DFT results

formula	system	method	remark	result
cleavage of the Al–O bond by H3PO4 in water for the Al(OH)2(H2O)-OAl(OH)2(H2O) cluster model of Al2O3	explicit solvation by 3 further H2O, 1 mol dm⁻³ etchant, mechanism in which the metal first coordinates the new ligand	r²SCAN-D4/SMD//B3LYP-D4	this method missed its lab check; the metal has fewer neighbors than in many solids, so may react far more easily than its film; the metal may hold too few waters; ωB97M-V's barriers on metals are below measured ones; forms with a further bridge, which can be much lower, were left out	activation free energy at 25 °C (largest rise from the reactants or any earlier minimum) 47.8 kJ mol⁻¹; log₁₀(k_TST/s⁻¹) per bond (25 °C, [etchant] = 1 M) 4.4
reaction in which aqueous H2O2 retains its O–O bond while splitting the Ge–N bond of a Ge(OH)3-NH2 cluster mimicking an oxidized germanium nitride surface	explicit solvation by 3 further H2O, 1 mol dm⁻³ etchant, associative mechanism as an alternative to the lowest route found	PBE0-D3(BJ)/SMD//B3LYP-D4	this method missed its lab check	activation free energy at 25 °C (largest rise from the reactants or any earlier minimum) 41.1 kJ mol⁻¹
Si–O scission (cluster: Si(CH3)(OH)2-OSi(OH)3, model for: low-k SiCOH, etchant: aq. HF with H3O⁺)	associative reaction path, 1 M etchant as a preformed complex, 3 added explicit waters	LC-ωPBE-D3(BJ)/SMD//B3LYP-D4	this method missed its lab check	activation free energy at 25 °C (largest rise from the reactants or any earlier minimum) 60.6 kJ mol⁻¹; decadic logarithm of the Eyring–Polanyi rate per bond in s⁻¹ at 25 °C with the pre-formed etchant complex at 1 mol dm⁻³ 2.2
aqueous silicon–hydrogen bond oxidation in the Si(SiH3)3–H cluster model of Si with peracetic acid as the oxidizing agent	+3 explicit H2O, 1 M etchant, 1-step oxidation	PBE0-D3(BJ)/SMD//B3LYP-D4	this method missed its lab check; B3LYP-D4 and ωB97M-V disagree, so the saddle may be misplaced	activation free energy at 25 °C (largest rise from the reactants or any earlier minimum) 113.6 kJ mol⁻¹; log₁₀(k_TST/s⁻¹) per bond (25 °C, [etchant] = 1 M) -7.1
Si-Si bond oxidation by Cl2 in water (silicon cluster model SiH(SiH3)2-SiH3)	+3 explicit H2O, 1 M etchant, 1-step oxidation	PBE0-D3(BJ)/SMD//B3LYP-D4	this method missed its lab check	activation free energy at 25 °C (largest rise from the reactants or any earlier minimum) 77.7 kJ mol⁻¹; log₁₀(k_TST/s⁻¹) per bond (25 °C, [etchant] = 1 M) -0.8
H3O⁺-mediated acid hydrolysis of Ge(OH)3-F at the germanium–fluorine bond in aqueous media	1 M etchant, 3 more waters treated explicitly, associative channel	PBE0-D3(BJ)/SMD//B3LYP-D4	this method missed its lab check; probably too high, as the hydronium must stay beside the bond	activation free energy at 25 °C (largest rise from the reactants or any earlier minimum) 66.6 kJ mol⁻¹; log₁₀(k_TST/s⁻¹) per bond (25 °C, [etchant] = 1 M) 1.1
cleavage of the Ga–N bond by HBr in water for the GaCl2(H2O)-NH2 cluster model of GaN	route starting with metal binding of the new group, in 1 M pre-associated etchant with 3 extra explicit solvent waters	ωB97M-V/SMD//B3LYP-D4	this method missed its lab check; the metal has fewer neighbors than in many solids, so may react far more easily than its film; the metal may hold too few waters; ωB97M-V's barriers on metals are below measured ones	activation free energy at 25 °C (largest rise from the reactants or any earlier minimum) 50.9 kJ mol⁻¹; decadic logarithm of the Eyring–Polanyi rate per bond in s⁻¹ at 25 °C with the pre-formed etchant complex at 1 mol dm⁻³ 3.9
oxidative attack of H2O2 on the Si–Sn bond of the SiH3–SnH3 cluster model of SiGeSn in water	+3 explicit H₂O, c(etchant) = 1 mol/L, stepwise oxidation, alternative to the most favorable path found	ωB97M-V/C-PCM//B3LYP-D4	this method missed its lab check	activation free energy at 25 °C (largest rise from the reactants or any earlier minimum) 130.7 kJ mol⁻¹